Simulation summary

oxygen interstitial (O_i) in amorphous In-Ga oxide with In:Ga = 1:5, at a site where it rests at charge 0 as a peroxide ion, with O bonded to Ga at 1.94 Å, Ga at 1.95 Å, and O bonded to Ga at 1.94 Å | DD-PBE0 (remark: a learned potential made the glass; not checked against measurements, and a related check on crystals missed; a single hole may be bound too weakly; one site in one model; includes a lasting rearrangement of the glass) | transition level below conduction band (-1/-2) 2.23 eV | transition level above valence band (-1/-2) 1.75 eV
N on O's site in amorphous InGaZnO4 of low density (4.75 g/cm³), at an O site originally bonded to Ga at 1.81 Å, In at 2.05 Å, In at 2.21 Å | DD-PBE0 (remark: a learned potential made the glass; not checked against measurements, and a related check on crystals missed; a single hole may be bound too weakly; one site in one model; may include the glass's own relaxation) | transition level below conduction band (+1/0) 2.31 eV | transition level below conduction band (0/-1) 1.38 eV | transition level above valence band (+1/0) 2.01 eV | transition level above valence band (0/-1) 2.93 eV
interstitial H in amorphous In-Ga-Zn oxide (In:Ga:Zn = 10:1:1), mean over samples | HISS (remark: a learned potential made the glass; not checked against measurements) | transition level below conduction band (+1/-1, between each charge's most stable site, counting only the hydride at -1) -0.92 eV
oxygen interstitial (O_i) in amorphous In-Ga oxide with In:Ga = 2:1, at a site where it rests at charge 0 as a peroxide ion, with O bonded to Ga at 2.03 Å, In at 2.17 Å, In at 2.58 Å, and O bonded to Ga at 2.13 Å, In at 2.23 Å | r²SCAN (remark: a learned potential made the glass; not checked against measurements, and a related check on crystals missed; the RPA puts such levels lower in energy; one site in one model) | transition level below conduction band (0/-2) 0.37 eV
a-In-Ga-Zn-O (In:Ga:Zn = 5:1:3) containing an O_i defect, peroxide site, bond lengths at q = 0: O(1)–Zn 2.03 Å, O(1)–In 2.18 and 2.65 Å, O(2)–In 2.10 and 2.16 Å | HISS (remark: a learned potential made the glass; not checked against measurements, and a related check on crystals missed; one site in one model) | transition level below conduction band (0/-2) 1.06 eV | transition level above valence band (0/-2) 2.11 eV
a-In-Ga-Zn-O (In:Ga:Zn = 3:1:2) containing an O_i defect, site with a peroxide configuration at q = 0, O–Ga = 1.89 Å and O–In = 2.25 Å on one O, O–In = 2.29 and 2.31 Å on the other | HISS (remark: a learned potential made the glass; not checked against measurements, and a related check on crystals missed; one site in one model) | transition level below conduction band (0/-2) 1.20 eV | transition level above valence band (0/-2) 1.84 eV
interstitial O2 molecule in a-InGaZnO of composition In:Ga:Zn = 2:1:2, next to a void, where at charge 0 it settles as molecular O2 in the triplet state, one O lacking metal bonds and the other forming a 2.44 Å bond to Zn | DD-PBE0 (remark: a learned potential made the glass; not checked against measurements, and a related check on crystals missed; one site in one model; includes a lasting rearrangement of the glass) | transition level below conduction band (0/-2) 0.81 eV | transition level below conduction band (0/-1) 1.09 eV | transition level below conduction band (-1/-2) 0.54 eV
F-doped amorphous Ga-Zn-O (one F_O, Ga:Zn = 5:1), in place of an O atom that had three Ga nearest neighbors at 1.83, 1.84 and 1.92 Å | HSE06 (relaxed in HSE06) (remark: a learned potential made the glass; not checked against measurements; one site in one model; the ion has left its site, so it's more like an interstitial near a neutral vacancy) | transition level below conduction band (+1/-1) 0.25 eV
O-site N dopant in amorphous InGaZnO (In/Ga/Zn = 1/3/2), in place of an O atom that had three Ga nearest neighbors at 1.87, 1.87 and 1.88 Å | r²SCAN (remark: a learned potential made the glass; not checked against measurements, and a related check on crystals missed; a single hole may be bound too weakly; one site in one model) | transition level below conduction band (+1/0) 1.71 eV | transition level below conduction band (0/-1) 0.73 eV | transition level above valence band (+1/0) 0.06 eV | transition level above valence band (0/-1) 1.04 eV
interstitial O in amorphous In-Zn oxide (In:Zn = 2:1), mean over sites | HSE06 (relaxed in HSE06) (remark: a learned potential made the glass; not checked against measurements, and a related check on crystals missed) | transition level below conduction band (0/-1) 0.18 eV | transition level below conduction band (-1/-2) 1.00 eV | transition level above valence band (0/-2) 1.41 eV | transition level above valence band (0/-1) 1.81 eV | transition level above valence band (-1/-2) 0.99 eV
N-doped amorphous Ga-Zn-O (one N_O, Ga:Zn = 1:1), on a threefold-coordinated O site with Ga (1.84, 1.86 Å) and Zn (1.94 Å) neighbors in the pristine host | DD-PBE0 (remark: a learned potential made the glass; not checked against measurements, and a related check on crystals missed; a single hole may be bound too weakly; one site in one model) | transition level below conduction band (+1/0) 2.04 eV | transition level below conduction band (0/-1) 1.29 eV | transition level above valence band (+1/0) 1.78 eV | transition level above valence band (0/-1) 2.52 eV
O-site N dopant in amorphous InGaZnO (In/Ga/Zn = 4/2/3), in place of an O atom that had three In nearest neighbors at 2.05, 2.10 and 2.11 Å | DD-PBE0 (remark: a learned potential made the glass; not checked against measurements, and a related check on crystals missed; a single hole may be bound too weakly; one site in one model) | transition level below conduction band (+1/0) 1.51 eV | transition level below conduction band (0/-1) 0.47 eV | transition level above valence band (+1/0) 1.71 eV | transition level above valence band (0/-1) 2.75 eV
oxygen interstitial (O_i) in amorphous In-Zn oxide with In:Zn = 1:1, at a site where it rests at charge 0 as a peroxide ion, with O bonded to Zn at 1.94 Å, In at 2.22 Å, Zn at 2.38 Å, and O bonded to Zn at 1.95 Å, In at 2.28 Å, Zn at 2.47 Å | DD-PBE0 (remark: a learned potential made the glass; not checked against measurements, and a related check on crystals missed; a single hole may be bound too weakly; one site in one model) | transition level below conduction band (0/-1) 0.29 eV | transition level below conduction band (-1/-2) 1.31 eV | transition level above valence band (0/-1) 2.37 eV | transition level above valence band (-1/-2) 1.35 eV
Y_N defect in a freestanding h-BN monolayer | r2SCAN+rVV10 with spin–orbit coupling (remark: the conduction band edge is a weakly bound state; such values missed their lab check) | transition level below conduction band (+2/+1) 6.19 eV
H_O (one H on an O site) in amorphous In-Ga-Zn oxide with In:Ga:Zn = 1:3:6, site-averaged | HSE06 (relaxed in HSE06) (remark: a learned potential made the glass; not checked against measurements; the RPA puts such levels lower in energy; some of its traps are shallow in r2SCAN, and may ionise in a larger cell) | transition level below conduction band (+1/-1) -0.46 eV | transition level below conduction band (+1/-1, after any downhill hop at each charge) -0.52 eV
N-doped amorphous In-Zn-O (one N_O, In:Zn = 5:1), in place of an O atom that had three In nearest neighbors at 2.09, 2.10 and 2.16 Å | HSE (remark: a learned potential made the glass; not checked against measurements, and a related check on crystals missed; a single hole may be bound too weakly; one site in one model; may include the glass's own relaxation) | transition level below conduction band (+1/0) -0.36 eV | transition level below conduction band (0/-1) 0.69 eV | transition level above valence band (+1/0) 2.27 eV | transition level above valence band (0/-1) 1.22 eV
interstitial O in amorphous In-Ga-Zn oxide (In:Ga:Zn = 4:1:1), at a site where it rests at charge 0 as a peroxide ion, with O bonded to In at 2.32 Å, In at 2.35 Å, Zn at 2.49 Å, and O bonded to In at 2.24 Å, In at 2.27 Å, In at 2.62 Å | HSE (remark: a learned potential made the glass; not checked against measurements, and a related check on crystals missed; the RPA puts such levels lower in energy; one site in one model; includes a lasting rearrangement of the glass) | transition level below conduction band (0/-2) 0.58 eV
N-doped amorphous In-Zn-O (one N_O, In:Zn = 1:3), where the host O atom was bonded to Zn at 1.93, 1.96 and 2.19 Å and to In at 2.17 Å | DD-PBE0 (remark: a learned potential made the glass; not checked against measurements, and a related check on crystals missed; a single hole may be bound too weakly; one site in one model) | transition level below conduction band (+1/0) 0.63 eV | transition level below conduction band (0/-1) 0.86 eV | transition level above valence band (+1/0) 2.15 eV | transition level above valence band (0/-1) 1.92 eV
F on O's site in amorphous In-Ga oxide (In:Ga = 1:2), at an O site originally bonded to Ga at 1.87 Å, Ga at 1.88 Å, Ga at 2.04 Å | r²SCAN (remark: a learned potential made the glass; not checked against measurements; one site in one model) | transition level below conduction band (+1/-1) -0.86 eV
oxygen interstitial in a-Ga2O3, at a site where it relaxes in charge state 0 to a peroxide ion, with O–Ga bonds of 1.92 and 2.08 Å on one O and 1.89 and 2.10 Å on the other | DD-PBE0 (remark: a learned potential made the glass; not checked against measurements, and a related check on crystals missed; a single hole may be bound too weakly; one site in one model) | transition level below conduction band (0/-1) 1.95 eV | transition level above valence band (0/-1) 3.03 eV
oxygen interstitial (O_i) in amorphous Ga-Zn oxide with Ga:Zn = 1:5, where at net charge 0 the defect is a peroxide dumbbell, its two O ends bound to Zn at 2.01/2.05/2.08 Å and 2.00/2.14 Å respectively | HISS (remark: a learned potential made the glass; not checked against measurements, and a related check on crystals missed; a single hole may be bound too weakly; one site in one model; a lower form of another sort isn't counted) | transition level below conduction band (0/-1) 0.70 eV | transition level above valence band (0/-1) 2.77 eV
N on O's site in amorphous In-Ga-Zn oxide (In:Ga:Zn = 3:2:1), at an O site originally bonded to Ga at 1.86 Å, Ga at 1.95 Å, In at 2.15 Å | HISS (remark: a learned potential made the glass; not checked against measurements, and a related check on crystals missed; one site in one model) | transition level below conduction band (+1/-1) 1.03 eV | transition level above valence band (+1/-1) 2.42 eV
interstitial H in amorphous In-Ga-Zn oxide (In:Ga:Zn = 2:2:1), 168-atom sample no. 6 | HISS (remark: a learned potential made the glass; not checked against measurements) | transition level below conduction band (+1/-1, between each charge's most stable site, counting only the hydride at -1) -0.34 eV | transition level below conduction band (+1/-1, between each charge's most stable site) -0.22 eV